Calculations on vacancy-ordered double perovskite Cs2HfBr6 in Fm-3m (started as I4/m) with HSE06 hybrid DFT yield a calculated smallest direct gap of 4.404 eV.

Calculations on orthorhombic HfMoN2 in Pmma with r2SCAN+SOC yield a density of electronic states g(E) within roughly 0.2 eV on either side of the Fermi level of 0.237 states/eV per atom.

Calculations on rhombohedral Ti2Pt2GePb in R3m with B3LYP yield a calculated smallest direct gap of 1.966 eV.

With HSE06 hybrid DFT, we obtain for Na3Tl2InO6 in C2/m a calculated smallest direct gap of 2.318 eV.

With r2SCAN meta-GGA, we obtain for monoclinic AlAu in Cm a ρ_calc of 11.22 g/cm^3, an average distance from each atom to its closest neighbor of 2.611 Å, a unit-cell parameter a of 9.602 Å, a b-axis lattice constant of 3.234 Å, a lattice constant c of 6.651 Å and an angle β between the conventional lattice vectors a and c of 105.8 °. Measurements on AlAu (distorted MnP (B31) type, P21/m) find a density of 11 g/cm³ (X-ray density, Guinier X-ray diffraction).

With r2SCAN meta-GGA, we obtain for A15 Nb3Ge in Pm-3n (+3% uniaxial strain along [001], other dimensions held) a density of electronic states g(E) within roughly 0.2 eV on either side of the Fermi level of 1.146 states/eV per atom and a uniaxial stress (tension positive) of 6.940 GPa.

With PET-OMat-S (machine-learned potential), we obtain for monoclinic ZrTiNb4Mo6 in C2/m a modulus of rigidity (Hill average) of 32.15 GPa, an E_Hill of 91.24 GPa, an isotropic Poisson ratio (VRH) of 0.419, a polycrystalline longitudinal sound velocity of 5.109 km/s, a polycrystalline shear wave velocity of 1.908 km/s and a Debye characteristic temperature from elastic data of 250.6 K.

Calculations on NiCuN in P4/nmm (at 12 GPa) with HISS (remark: doubtful: it relaxed to a cell whose proportions differ from the given one's by over 8%) yield a density of electronic states g(E) within roughly 0.2 eV on either side of the Fermi level of 0.215 states/eV per atom.

With DFT (PBEsol), we obtain for tetragonal MgIn2GeN4 in I-42m (remark: doubtful) a static dielectric constant κ of 11.7.

With r2SCAN meta-GGA, we obtain for tetragonal Sc3MgAg2 in P4/mmm a heat of formation of -0.20 eV/atom.

Calculations on rhombohedral ordered AlAs0.4P0.6 in R3m (-1.5% biaxial strain in the (0001) plane) with r2SCAN meta-GGA yield an E_strained − E_unstrained of 5.875 meV atom⁻¹ and an average in-plane normal stress (+ tensile, − compressive) of -2.984 GPa.

With optB86b-vdW, we obtain for monoclinic MgZn2Ge3As6 in C2 (remark: doubtful: it includes the strain energy of another functional's geometry) a heat of formation of -0.13 eV/atom.

With r2SCAN+SOC, we obtain for TiTaNbIr in F-43m an average volume per atom of 16.2 Å³/atom.

Calculations on tetragonal WO3 in P-42_1m (-2.25% biaxial strain in the (100) plane, other dimensions held) with DFT (PBEsol) (remark: without LO-TO splitting) yield an ω_max(Γ) of 1037 cm^-1.

With r2SCAN meta-GGA, we obtain for HfRhIrSn in F-43m a calculated band gap E_g of 0.00 eV.

With DFT (PBEsol), we obtain for tetragonal NbCuIn2 in P4/mmm (remark: without LO-TO splitting) an ω_max(Γ) of 230 cm^-1.

With DFT-LDA, we obtain for IrCo2GeSi2 in P4mm (remark: doubtful: it includes the strain energy of another functional's geometry) a heat of formation of -0.37 eV/atom.

With r2SCAN meta-GGA, we obtain for hexagonal SrCu2Si in P6_3/mmc (on the lattice of CaCu2Si) a density of electronic states g(E) within roughly 0.2 eV on either side of the Fermi level of 0.303 states/eV per atom.

Calculations on ZrRu4Al3 in P4/mmm with TM yield a density of electronic states g(E) within roughly 0.2 eV on either side of the Fermi level of 0.735 states/eV per atom.

Calculations on orthorhombic Al3B2As5 in Imm2 (+3% biaxial strain in the (100) plane, other dimensions held) with DFT (PBEsol) (remark: without LO-TO splitting) yield an ω_max(Γ) of 559 cm^-1.

Calculations on tetragonal Ga4AlP4As in I-4m2 with MS0 yield a heat of formation of -0.49 eV/atom.

With BEEF-vdW, we obtain for trigonal AgSnGaF6 in P3 (-1.5% biaxial strain in the (0001) plane) a calculated smallest direct gap of 3.917 eV.

With vdW-DF2, we obtain for trigonal BaV2PdO8 in P-3 a lowest ω_opt(Γ) (< 0 if imaginary) of 71.59 cm^-1.

With DFT (PBEsol), we obtain for Ag2HgSiO4 in Pmn21 an average volume per atom of 14.0 Å³/atom.